Relaxed structures from a DFT study of Ag substituting for Al at the Σ5 (310)[001] symmetric tilt grain boundary in θ-CuAl2

They can include metastable forms and reference structures, such as a clean host or a free molecule. Learned potentials proposed many of the starting structures, and made any amorphous part.

A periodic cell (AgAl111Cu56), relaxed in r2SCAN with the first 28 atoms held:
168
Lattice="9.5995 0 0 -2.3999 9.4891 0 0 0 26.7024" pbc="T T T"
Cu 1.197 1.057 0
Cu 3.603 1.057 0
Cu 5.996 1.057 0
Cu 8.403 1.057 0
Al 0 3.394 0
Al 4.8 3.394 0
Al 2.4 5.23 0
Al 7.2 5.23 0
Al 0 6.384 0
Al 4.8 6.384 0
Al 2.4 8.301 0
Al 7.2 8.301 0
Al 0 8.804 1.514
Al 4.8 8.804 1.514
Al 2.4 2.554 1.641
Al 7.2 2.554 1.641
Cu -1.173 4.744 1.987
Cu 1.174 4.744 1.987
Cu 3.627 4.744 1.987
Cu 5.973 4.744 1.987
Cu -1.173 4.744 24.716
Cu 1.174 4.744 24.716
Cu 3.627 4.744 24.716
Cu 5.973 4.744 24.716
Al 2.4 2.554 25.062
Al 7.2 2.554 25.062
Al 0 8.804 25.188
Al 4.8 8.804 25.188
Al 0.001 0.727 2.245
Al 4.8 0.727 2.244
Al 2.399 6.948 2.274
Al 7.2 6.949 2.273
Al -0.005 3.114 3.517
Al 4.795 3.115 3.517
Al -0.002 6.302 3.618
Al 4.798 6.303 3.618
Cu -1.199 8.562 3.79
Cu 1.192 8.562 3.791
Cu 3.601 8.561 3.79
Cu 5.992 8.563 3.79
Al 2.397 1.308 4.076
Al 7.198 1.307 4.079
Al 2.398 4.496 4.216
Al 7.197 4.498 4.215
Al 2.387 6.935 5.379
Al 7.186 6.935 5.382
Al -0.007 0.594 5.463
Al 4.793 0.594 5.464
Cu 1.192 2.83 5.732
Cu 3.59 2.829 5.733
Cu 5.992 2.831 5.732
Cu 8.389 2.83 5.734
Al -0.015 5.076 6.004
Al 4.785 5.077 6.003
Al -0.014 8.285 6.053
Al 4.788 8.285 6.053
Al 2.383 1.198 7.298
Al 7.182 1.195 7.292
Al 2.383 4.406 7.345
Al 7.182 4.41 7.349
Cu -1.221 6.655 7.619
Cu 1.178 6.65 7.615
Cu 3.578 6.655 7.615
Cu 5.977 6.655 7.621
Al 2.376 8.887 7.888
Al 7.179 8.888 7.883
Al -0.017 2.546 7.969
Al 4.783 2.547 7.969
Al -0.034 4.987 9.131
Al 4.778 4.986 9.13
Al -0.026 8.168 9.277
Al 4.771 8.17 9.28
Cu 1.178 0.914 9.559
Cu 3.57 0.917 9.558
Cu 5.981 0.919 9.552
Cu 8.367 0.916 9.553
Al 2.375 3.176 9.726
Al 7.172 3.18 9.733
Al 2.375 6.383 9.832
Al 7.173 6.36 9.845
Al -0.032 2.527 11.058
Al 4.773 2.533 11.063
Al 2.376 8.769 11.11
Al 7.167 8.758 11.109
Cu 1.19 4.75 11.329
Cu 3.549 4.753 11.327
Cu 5.997 4.727 11.383
Cu 8.346 4.719 11.385
Al -0.026 6.914 11.713
Al 4.771 6.923 11.718
Al 2.375 0.625 11.821
Al 7.174 0.695 11.839
Al -0.016 1.17 13.355
Al 4.766 1.171 13.354
Ag 2.384 2.955 13.353
Al 7.161 3.12 13.357
Al 0.028 4.181 13.353
Al 4.715 4.225 13.354
Al 2.368 6.035 13.351
Al 7.166 6.08 13.351
Cu -1.235 8.393 13.353
Cu 1.184 8.389 13.352
Cu 3.569 8.424 13.354
Cu 5.969 8.43 13.352
Al 2.371 0.621 14.886
Al 7.172 0.692 14.868
Al -0.027 6.914 14.993
Al 4.77 6.923 14.989
Cu 5.995 4.728 15.325
Cu 8.344 4.722 15.319
Cu 1.189 4.749 15.377
Cu 3.546 4.755 15.379
Al -0.034 2.527 15.648
Al 4.772 2.534 15.643
Al 2.373 8.771 15.596
Al 7.162 8.761 15.596
Al 2.371 6.383 16.874
Al 7.17 6.359 16.863
Al 2.37 3.174 16.981
Al 7.169 3.18 16.974
Cu 1.175 0.913 17.145
Cu 3.566 0.918 17.147
Cu 5.978 0.92 17.151
Cu 8.363 0.916 17.154
Al -0.025 8.17 17.43
Al 4.773 8.171 17.424
Al -0.037 4.988 17.574
Al 4.775 4.986 17.577
Al -0.017 2.547 18.734
Al 4.781 2.548 18.735
Al 2.37 8.888 18.818
Al 7.174 8.888 18.822
Cu 1.175 6.649 19.09
Cu -1.223 6.656 19.086
Cu 3.576 6.658 19.09
Cu 5.974 6.655 19.085
Al 2.381 1.195 19.407
Al 7.179 1.196 19.413
Al 2.385 4.406 19.359
Al 7.183 4.41 19.355
Al -0.02 5.076 20.7
Al 4.78 5.077 20.703
Al -0.014 8.285 20.651
Al 4.788 8.286 20.652
Cu 1.191 2.831 20.971
Cu 3.589 2.827 20.97
Cu 5.992 2.834 20.972
Cu 8.388 2.829 20.968
Al -0.005 0.594 21.241
Al 4.795 0.594 21.239
Al 2.386 6.935 21.326
Al 7.184 6.933 21.323
Al 2.399 4.497 22.487
Al 7.197 4.498 22.488
Al 2.393 1.306 22.627
Al 7.193 1.306 22.624
Cu -1.197 8.561 22.913
Cu 1.193 8.562 22.915
Cu 3.602 8.561 22.912
Cu 5.993 8.563 22.915
Al 0 6.302 23.084
Al 4.801 6.303 23.084
Al -0.005 3.118 23.184
Al 4.797 3.118 23.185
Al 2.4 6.948 24.429
Al 7.199 6.947 24.43
Al 0.002 0.728 24.457
Al 4.802 0.726 24.457

A periodic cell (AgAl111Cu56), relaxed in r2SCAN with the first 28 atoms held:
168
Lattice="9.5995 0 0 -2.3999 9.4891 0 0 0 26.7024" pbc="T T T"
Cu 1.197 1.057 0
Cu 3.603 1.057 0
Cu 5.996 1.057 0
Cu 8.403 1.057 0
Al 0 3.394 0
Al 4.8 3.394 0
Al 2.4 5.23 0
Al 7.2 5.23 0
Al 0 6.384 0
Al 4.8 6.384 0
Al 2.4 8.301 0
Al 7.2 8.301 0
Al 0 8.804 1.514
Al 4.8 8.804 1.514
Al 2.4 2.554 1.641
Al 7.2 2.554 1.641
Cu -1.173 4.744 1.987
Cu 1.174 4.744 1.987
Cu 3.627 4.744 1.987
Cu 5.973 4.744 1.987
Cu -1.173 4.744 24.716
Cu 1.174 4.744 24.716
Cu 3.627 4.744 24.716
Cu 5.973 4.744 24.716
Al 2.4 2.554 25.062
Al 7.2 2.554 25.062
Al 0 8.804 25.188
Al 4.8 8.804 25.188
Al 0.002 0.73 2.245
Al 4.8 0.729 2.246
Al 2.399 6.949 2.273
Al 7.198 6.947 2.275
Al -0.004 3.116 3.519
Al 4.794 3.115 3.52
Al -0.003 6.303 3.617
Al 4.797 6.302 3.619
Cu -1.199 8.562 3.788
Cu 1.192 8.563 3.791
Cu 3.601 8.561 3.792
Cu 5.991 8.563 3.79
Al 2.397 1.308 4.079
Al 7.195 1.308 4.078
Al 2.396 4.496 4.217
Al 7.197 4.496 4.216
Al 2.385 6.933 5.382
Al 7.188 6.935 5.379
Al -0.008 0.594 5.461
Al 4.793 0.594 5.469
Cu 1.192 2.83 5.734
Cu 3.589 2.829 5.739
Cu 5.991 2.83 5.734
Cu 8.388 2.827 5.734
Al -0.015 5.075 6.003
Al 4.784 5.075 6.003
Al -0.014 8.285 6.052
Al 4.788 8.286 6.055
Al 2.383 1.195 7.302
Al 7.181 1.196 7.299
Al 7.181 4.406 7.348
Al 2.38 4.408 7.351
Cu 5.976 6.649 7.614
Cu -1.221 6.652 7.612
Cu 1.177 6.655 7.62
Cu 3.577 6.654 7.621
Al 2.377 8.891 7.896
Al 7.179 8.887 7.879
Al -0.017 2.546 7.969
Al 4.785 2.545 7.974
Al -0.029 4.984 9.13
Al 4.772 4.988 9.141
Al -0.031 8.174 9.27
Al 4.777 8.18 9.265
Cu 1.177 0.916 9.559
Cu 3.568 0.915 9.571
Cu 5.984 0.92 9.568
Cu 8.376 0.919 9.555
Al 2.368 3.173 9.734
Al 7.178 3.176 9.731
Al 2.375 6.373 9.842
Al 7.171 6.354 9.828
Al 4.768 2.558 11.023
Al -0.03 2.518 11.103
Al 7.19 8.737 11.096
Al 2.375 8.765 11.13
Cu 1.198 4.726 11.351
Cu 3.544 4.734 11.371
Cu 5.998 4.737 11.372
Cu 8.342 4.721 11.356
Al -0.018 6.925 11.704
Al 4.782 6.921 11.687
Al 7.203 0.612 11.824
Al 2.378 0.658 11.846
Al 7.222 3.09 13.346
Al -0.019 1.158 13.354
Ag 4.885 1.292 13.354
Al 2.329 3.095 13.356
Al 4.773 4.17 13.353
Al -0.026 4.342 13.353
Al 2.384 6.062 13.351
Al 7.162 6.071 13.353
Cu 3.583 8.336 13.354
Cu -1.219 8.412 13.353
Cu 1.185 8.387 13.353
Cu 5.991 8.39 13.352
Al 7.201 0.607 14.883
Al 2.376 0.653 14.861
Al -0.023 6.924 15
Al 4.78 6.92 15.019
Cu 3.54 4.737 15.333
Cu 5.994 4.736 15.334
Cu 8.338 4.721 15.348
Cu 1.195 4.726 15.356
Al -0.033 2.519 15.604
Al 7.186 8.736 15.611
Al 2.369 8.766 15.577
Al 4.761 2.559 15.684
Al 2.371 6.372 16.866
Al 7.168 6.352 16.878
Al 2.361 3.171 16.974
Al 7.171 3.176 16.978
Cu 1.172 0.915 17.145
Cu 3.563 0.915 17.136
Cu 5.979 0.919 17.135
Cu 8.37 0.918 17.15
Al -0.031 8.174 17.436
Al 4.777 8.181 17.44
Al -0.033 4.984 17.576
Al 4.769 4.988 17.565
Al -0.021 2.545 18.733
Al 4.782 2.546 18.729
Al 2.373 8.889 18.808
Al 7.171 8.886 18.826
Cu 5.973 6.647 19.092
Cu -1.224 6.654 19.093
Cu 1.174 6.653 19.086
Cu 3.575 6.654 19.084
Al 2.379 1.194 19.404
Al 7.177 1.193 19.405
Al 2.381 4.408 19.353
Al 7.182 4.407 19.357
Al 4.787 8.285 20.649
Al -0.02 5.074 20.702
Al 4.779 5.074 20.702
Al -0.013 8.284 20.652
Cu 1.189 2.83 20.969
Cu 3.586 2.826 20.963
Cu 5.989 2.831 20.969
Cu 8.386 2.825 20.969
Al -0.007 0.595 21.241
Al 4.794 0.592 21.235
Al 2.383 6.931 21.323
Al 7.185 6.932 21.327
Al 2.394 4.495 22.486
Al 7.197 4.495 22.487
Al 2.392 1.306 22.623
Al 7.191 1.305 22.625
Cu -1.198 8.561 22.913
Cu 1.193 8.563 22.914
Cu 3.601 8.559 22.911
Cu 5.992 8.562 22.915
Al 0.001 6.302 23.084
Al 4.8 6.302 23.082
Al -0.006 3.118 23.184
Al 4.793 3.118 23.181
Al 2.399 6.947 24.43
Al 7.197 6.946 24.428
Al 0.001 0.729 24.457
Al 4.801 0.727 24.455

A periodic cell (AgAl111Cu56), relaxed in r2SCAN with the first 28 atoms held:
168
Lattice="9.5995 0 0 -2.3999 9.4891 0 0 0 26.7024" pbc="T T T"
Cu 1.197 1.057 0
Cu 3.603 1.057 0
Cu 5.996 1.057 0
Cu 8.403 1.057 0
Al 0 3.394 0
Al 4.8 3.394 0
Al 2.4 5.23 0
Al 7.2 5.23 0
Al 0 6.384 0
Al 4.8 6.384 0
Al 2.4 8.301 0
Al 7.2 8.301 0
Al 0 8.804 1.514
Al 4.8 8.804 1.514
Al 2.4 2.554 1.641
Al 7.2 2.554 1.641
Cu -1.173 4.744 1.987
Cu 1.174 4.744 1.987
Cu 3.627 4.744 1.987
Cu 5.973 4.744 1.987
Cu -1.173 4.744 24.716
Cu 1.174 4.744 24.716
Cu 3.627 4.744 24.716
Cu 5.973 4.744 24.716
Al 2.4 2.554 25.062
Al 7.2 2.554 25.062
Al 0 8.804 25.188
Al 4.8 8.804 25.188
Al 0.001 0.73 2.245
Al 4.801 0.73 2.246
Al 2.4 6.948 2.276
Al 7.198 6.948 2.275
Al -0.006 3.119 3.518
Al 4.795 3.117 3.516
Al -0.003 6.304 3.617
Al 4.797 6.304 3.62
Cu -1.2 8.563 3.788
Cu 1.192 8.565 3.788
Cu 3.601 8.564 3.79
Cu 5.991 8.565 3.79
Al 2.396 1.311 4.077
Al 7.196 1.311 4.076
Al 2.396 4.505 4.213
Al 7.196 4.502 4.215
Al 2.388 6.937 5.385
Al 7.184 6.934 5.382
Al -0.006 0.601 5.458
Al 4.791 0.602 5.458
Cu 1.19 2.843 5.726
Cu 3.589 2.841 5.728
Cu 5.991 2.837 5.732
Cu 8.387 2.834 5.734
Al -0.018 5.085 6.003
Al 4.784 5.087 6.007
Al -0.014 8.283 6.048
Al 4.785 8.286 6.054
Al 2.381 1.205 7.27
Al 7.18 1.203 7.294
Al 2.38 4.415 7.348
Al 7.18 4.416 7.347
Cu -1.223 6.66 7.62
Cu 1.174 6.657 7.624
Cu 3.575 6.662 7.629
Cu 5.976 6.661 7.628
Al 2.38 8.892 7.88
Al 7.17 8.892 7.88
Al -0.017 2.568 7.965
Al 4.782 2.561 7.963
Al -0.028 5.002 9.145
Al 4.769 4.992 9.138
Al -0.03 8.192 9.275
Al 4.772 8.178 9.29
Cu 1.171 0.936 9.494
Cu 3.576 0.936 9.496
Cu 8.364 0.921 9.55
Cu 5.98 0.919 9.552
Al 2.374 3.178 9.73
Al 7.171 3.178 9.729
Al 2.365 6.388 9.855
Al 7.179 6.394 9.853
Al -0.027 2.516 11.063
Al 4.769 2.522 11.075
Al 2.31 8.799 11.124
Al 7.228 8.803 11.124
Cu 1.193 4.732 11.371
Cu 3.54 4.737 11.359
Cu 5.998 4.734 11.357
Cu 8.343 4.725 11.365
Al -0.03 6.92 11.731
Al 4.772 6.925 11.716
Al 7.169 0.66 11.829
Ag 2.372 0.843 11.925
Al -0.039 4.182 13.349
Al 4.77 4.274 13.348
Al 2.366 6.074 13.35
Cu 5.972 8.417 13.349
Al -0.032 1.155 13.359
Al 4.771 1.153 13.359
Al 7.141 3.061 13.386
Al 7.167 6.061 13.357
Cu -1.242 8.357 13.405
Cu 1.178 8.357 13.406
Cu 3.566 8.415 13.352
Al 2.387 3.133 13.524
Al 2.37 0.621 14.884
Al 7.169 0.662 14.882
Al -0.036 6.899 15.034
Al 4.772 6.921 14.989
Cu 1.189 4.72 15.342
Cu 5.994 4.723 15.348
Cu 8.34 4.712 15.338
Cu 3.543 4.73 15.351
Al -0.034 2.506 15.633
Al 4.771 2.515 15.619
Al 2.375 8.754 15.61
Al 7.157 8.752 15.609
Al 2.368 6.354 16.875
Al 7.175 6.351 16.873
Al 2.369 3.161 16.971
Al 7.167 3.163 16.975
Cu 1.176 0.905 17.153
Cu 3.567 0.91 17.154
Cu 5.973 0.908 17.157
Cu 8.364 0.906 17.161
Al 4.772 8.161 17.429
Al -0.026 8.166 17.455
Al -0.031 4.977 17.57
Al 4.769 4.972 17.575
Al -0.019 2.539 18.735
Al 4.781 2.538 18.738
Al 2.373 8.876 18.828
Al 7.17 8.874 18.828
Cu -1.223 6.639 19.095
Cu 1.177 6.635 19.094
Cu 3.578 6.644 19.09
Cu 5.974 6.639 19.089
Al 2.38 1.186 19.413
Al 7.178 1.187 19.414
Al 2.387 4.394 19.352
Al 7.181 4.398 19.359
Al -0.02 5.066 20.708
Al 4.78 5.066 20.705
Al -0.012 8.274 20.652
Al 4.788 8.277 20.651
Cu 1.19 2.824 20.97
Cu 3.588 2.819 20.97
Cu 5.991 2.824 20.974
Cu 8.388 2.819 20.971
Al -0.005 0.587 21.244
Al 4.795 0.589 21.244
Al 2.387 6.926 21.328
Al 7.185 6.927 21.328
Al 2.399 4.49 22.487
Al 7.196 4.489 22.489
Al 2.393 1.301 22.627
Al 7.192 1.302 22.63
Cu -1.197 8.556 22.914
Cu 1.193 8.558 22.917
Cu 3.602 8.557 22.913
Cu 5.992 8.558 22.916
Al 0 6.3 23.085
Al 4.8 6.3 23.084
Al -0.005 3.114 23.186
Al 4.796 3.115 23.186
Al 2.4 6.945 24.43
Al 7.199 6.946 24.431
Al 0.001 0.724 24.457
Al 4.802 0.726 24.457

A periodic cell (AgAl111Cu56), relaxed in r2SCAN with the first 28 atoms held:
168
Lattice="9.5995 0 0 -2.3999 9.4891 0 0 0 26.7024" pbc="T T T"
Cu 1.197 1.057 0
Cu 3.603 1.057 0
Cu 5.996 1.057 0
Cu 8.403 1.057 0
Al 0 3.394 0
Al 4.8 3.394 0
Al 2.4 5.23 0
Al 7.2 5.23 0
Al 0 6.384 0
Al 4.8 6.384 0
Al 2.4 8.301 0
Al 7.2 8.301 0
Al 0 8.804 1.514
Al 4.8 8.804 1.514
Al 2.4 2.554 1.641
Al 7.2 2.554 1.641
Cu -1.173 4.744 1.987
Cu 1.174 4.744 1.987
Cu 3.627 4.744 1.987
Cu 5.973 4.744 1.987
Cu -1.173 4.744 24.716
Cu 1.174 4.744 24.716
Cu 3.627 4.744 24.716
Cu 5.973 4.744 24.716
Al 2.4 2.554 25.062
Al 7.2 2.554 25.062
Al 0 8.804 25.188
Al 4.8 8.804 25.188
Al 0.001 0.729 2.244
Al 4.8 0.728 2.243
Al 2.4 6.948 2.275
Al 7.199 6.948 2.272
Al -0.005 3.114 3.517
Al 4.797 3.112 3.515
Al -0.004 6.302 3.615
Al 4.798 6.303 3.616
Cu -1.199 8.561 3.789
Cu 1.192 8.563 3.789
Cu 3.601 8.562 3.789
Cu 5.992 8.562 3.789
Al 2.397 1.307 4.075
Al 7.198 1.308 4.076
Al 2.397 4.494 4.214
Al 7.197 4.496 4.214
Al 2.387 6.935 5.378
Al 7.186 6.934 5.381
Al -0.007 0.597 5.457
Al 4.794 0.594 5.463
Cu 1.192 2.83 5.729
Cu 3.591 2.827 5.731
Cu 5.992 2.832 5.731
Cu 8.388 2.83 5.734
Al -0.016 5.078 5.999
Al 4.786 5.079 6.002
Al -0.011 8.283 6.051
Al 4.787 8.286 6.051
Al 2.382 1.195 7.294
Al 7.182 1.193 7.292
Al 2.382 4.41 7.339
Al 7.182 4.413 7.346
Cu -1.22 6.659 7.616
Cu 1.178 6.652 7.615
Cu 3.578 6.657 7.617
Cu 5.975 6.66 7.619
Al 2.377 8.885 7.886
Al 7.174 8.889 7.88
Al -0.017 2.534 7.966
Al 4.783 2.541 7.964
Al -0.039 4.982 9.115
Al 4.783 4.986 9.12
Al -0.021 8.156 9.296
Al 4.765 8.162 9.304
Cu 1.178 0.902 9.556
Cu 3.57 0.908 9.553
Cu 5.98 0.921 9.55
Cu 8.368 0.916 9.556
Al 2.371 3.149 9.704
Al 7.174 3.18 9.73
Al 2.375 6.364 9.838
Al 7.171 6.373 9.835
Al -0.034 2.52 11.097
Al 4.778 2.53 11.064
Al 2.372 8.77 11.121
Al 7.169 8.752 11.11
Cu 1.186 4.685 11.29
Cu 3.554 4.688 11.298
Cu 5.995 4.748 11.364
Cu 8.34 4.739 11.354
Al 0.029 6.927 11.746
Al 2.363 0.719 11.834
Al 7.18 0.713 11.829
Al 4.71 6.92 11.751
Al -0.032 1.17 13.354
Al 4.772 1.241 13.355
Al 2.331 3.145 13.36
Al 7.204 3.152 13.357
Al 4.743 4.29 13.355
Al -0.007 4.425 13.354
Ag 2.372 6.096 13.354
Al 7.157 6.105 13.352
Cu -1.235 8.429 13.354
Cu 5.973 8.426 13.352
Cu 1.161 8.537 13.353
Cu 3.578 8.532 13.353
Al 2.361 0.715 14.874
Al 7.178 0.712 14.877
Al 0.027 6.927 14.963
Al 4.71 6.919 14.952
Cu 5.994 4.75 15.344
Cu 1.184 4.687 15.417
Cu 3.552 4.691 15.409
Cu 8.337 4.742 15.351
Al -0.037 2.523 15.609
Al 4.776 2.534 15.644
Al 2.369 8.772 15.586
Al 7.165 8.753 15.596
Al 2.371 6.362 16.87
Al 7.17 6.371 16.873
Al 2.366 3.15 17.004
Al 7.17 3.181 16.977
Cu 1.174 0.902 17.147
Cu 3.567 0.91 17.154
Cu 5.976 0.922 17.153
Cu 8.364 0.917 17.151
Al -0.021 8.158 17.411
Al 4.766 8.164 17.402
Al -0.043 4.983 17.591
Al 4.78 4.986 17.588
Al -0.018 2.536 18.737
Al 4.781 2.542 18.74
Al 2.374 8.885 18.818
Al 7.171 8.89 18.825
Cu -1.222 6.661 19.091
Cu 1.176 6.65 19.091
Cu 3.576 6.658 19.089
Cu 5.973 6.659 19.087
Al 2.379 1.195 19.41
Al 7.18 1.191 19.414
Al 2.386 4.41 19.367
Al 7.183 4.413 19.359
Al -0.019 5.077 20.706
Al 4.782 5.077 20.703
Al -0.012 8.284 20.653
Al 4.787 8.285 20.655
Cu 1.191 2.831 20.974
Cu 3.59 2.825 20.973
Cu 5.992 2.833 20.972
Cu 8.387 2.829 20.97
Al -0.006 0.597 21.246
Al 4.797 0.594 21.24
Al 2.387 6.933 21.326
Al 7.184 6.934 21.325
Al 2.398 4.494 22.488
Al 7.197 4.497 22.488
Al 2.393 1.306 22.629
Al 7.193 1.306 22.626
Cu -1.197 8.561 22.913
Cu 1.193 8.562 22.915
Cu 3.602 8.56 22.914
Cu 5.993 8.562 22.917
Al 0 6.303 23.087
Al 4.802 6.303 23.085
Al -0.005 3.116 23.185
Al 4.796 3.115 23.186
Al 2.399 6.947 24.429
Al 7.199 6.947 24.43
Al 0.002 0.726 24.458
Al 4.802 0.727 24.458

A periodic cell (AgAl111Cu56), relaxed in r2SCAN with the first 28 atoms held:
168
Lattice="9.5995 0 0 -2.3999 9.4891 0 0 0 26.7024" pbc="T T T"
Cu 1.197 1.057 0
Cu 3.603 1.057 0
Cu 5.996 1.057 0
Cu 8.403 1.057 0
Al 0 3.394 0
Al 4.8 3.394 0
Al 2.4 5.23 0
Al 7.2 5.23 0
Al 0 6.384 0
Al 4.8 6.384 0
Al 2.4 8.301 0
Al 7.2 8.301 0
Al 0 8.804 1.514
Al 4.8 8.804 1.514
Al 2.4 2.554 1.641
Al 7.2 2.554 1.641
Cu -1.173 4.744 1.987
Cu 1.174 4.744 1.987
Cu 3.627 4.744 1.987
Cu 5.973 4.744 1.987
Cu -1.173 4.744 24.716
Cu 1.174 4.744 24.716
Cu 3.627 4.744 24.716
Cu 5.973 4.744 24.716
Al 2.4 2.554 25.062
Al 7.2 2.554 25.062
Al 0 8.804 25.188
Al 4.8 8.804 25.188
Al 0.001 0.731 2.245
Al 4.8 0.731 2.245
Al 2.399 6.947 2.273
Al 7.196 6.949 2.275
Al -0.006 3.116 3.524
Al 4.794 3.117 3.524
Al -0.004 6.306 3.611
Al 4.796 6.301 3.621
Cu -1.2 8.564 3.789
Cu 1.191 8.564 3.786
Cu 3.601 8.562 3.787
Cu 5.991 8.564 3.79
Al 2.395 1.311 4.078
Al 7.196 1.31 4.079
Al 2.396 4.494 4.218
Al 7.196 4.494 4.217
Al 2.386 6.934 5.377
Al 7.186 6.933 5.375
Al -0.008 0.598 5.462
Al 4.79 0.596 5.455
Cu 1.191 2.833 5.74
Cu 3.589 2.829 5.741
Cu 5.989 2.831 5.739
Cu 8.386 2.831 5.743
Al -0.016 5.077 5.995
Al 4.783 5.072 6.009
Al -0.011 8.282 6.05
Al 4.785 8.285 6.05
Al 2.38 1.196 7.296
Al 7.183 1.197 7.299
Al 2.387 4.396 7.367
Al 7.173 4.397 7.371
Cu -1.222 6.649 7.608
Cu 1.176 6.642 7.612
Cu 3.579 6.648 7.613
Cu 5.976 6.653 7.612
Al 2.376 8.877 7.863
Al 7.18 8.89 7.883
Al -0.017 2.549 7.975
Al 4.783 2.536 7.991
Al -0.029 4.982 9.139
Al 4.776 4.997 9.154
Al -0.03 8.162 9.273
Al 4.778 8.174 9.262
Cu 3.565 0.875 9.524
Cu 5.984 0.876 9.526
Cu 1.18 0.924 9.559
Cu 8.371 0.927 9.56
Al 2.415 3.179 9.765
Al 7.134 3.178 9.765
Al 2.356 6.384 9.822
Al 7.191 6.383 9.819
Al -0.027 2.545 11.06
Al 2.372 8.771 11.12
Al 7.173 8.762 11.107
Ag 4.771 2.505 11.231
Cu 1.196 4.743 11.37
Cu 8.348 4.74 11.37
Cu 3.532 4.848 11.365
Cu 6.012 4.846 11.367
Al -0.029 6.929 11.718
Al 4.777 6.986 11.725
Al 2.377 0.685 11.829
Al 7.172 0.687 11.832
Al -0.017 1.203 13.346
Al 4.769 4.349 13.335
Al 4.767 1.145 13.398
Al 2.403 3.112 13.372
Al 7.138 3.123 13.363
Al -0.029 4.206 13.354
Al 2.365 6.102 13.366
Al 7.173 6.106 13.365
Cu -1.233 8.436 13.352
Cu 1.171 8.416 13.357
Cu 3.571 8.433 13.372
Cu 5.978 8.457 13.364
Al 2.373 0.679 14.873
Al 7.172 0.701 14.872
Al -0.031 6.932 14.992
Al 4.774 6.941 15.001
Cu 1.192 4.743 15.342
Cu 3.54 4.734 15.338
Cu 5.997 4.743 15.338
Cu 8.346 4.75 15.34
Al -0.031 2.536 15.63
Al 4.773 2.545 15.622
Al 2.37 8.75 15.613
Al 7.168 8.769 15.601
Al 2.375 6.362 16.874
Al 7.171 6.377 16.87
Al 2.37 3.181 16.971
Al 7.17 3.187 16.973
Cu 1.178 0.925 17.145
Cu 3.569 0.924 17.148
Cu 5.975 0.926 17.148
Cu 8.367 0.929 17.148
Al -0.026 8.18 17.433
Al 4.775 8.182 17.435
Al -0.033 4.993 17.572
Al 4.774 4.989 17.568
Al -0.017 2.554 18.734
Al 4.785 2.554 18.731
Al 2.374 8.89 18.82
Al 7.172 8.892 18.819
Cu -1.221 6.661 19.09
Cu 1.176 6.655 19.087
Cu 3.579 6.655 19.087
Cu 5.976 6.653 19.086
Al 2.381 1.199 19.408
Al 7.184 1.2 19.408
Al 2.386 4.409 19.353
Al 7.186 4.412 19.355
Al 4.789 8.287 20.649
Al -0.018 5.079 20.702
Al 4.784 5.078 20.703
Al -0.012 8.289 20.652
Cu 1.193 2.834 20.97
Cu 3.591 2.829 20.966
Cu 5.993 2.834 20.969
Cu 8.39 2.831 20.969
Al -0.004 0.596 21.238
Al 4.796 0.594 21.239
Al 2.386 6.936 21.324
Al 7.186 6.934 21.324
Al 2.397 4.498 22.486
Al 7.199 4.498 22.487
Al 2.396 1.307 22.623
Al 7.195 1.307 22.624
Cu -1.197 8.563 22.913
Cu 1.193 8.564 22.915
Cu 3.603 8.562 22.912
Cu 5.994 8.564 22.915
Al 0.001 6.303 23.084
Al 4.801 6.305 23.085
Al -0.004 3.119 23.183
Al 4.796 3.119 23.182
Al 2.399 6.948 24.429
Al 7.199 6.948 24.428
Al 0.003 0.729 24.457
Al 4.801 0.728 24.456
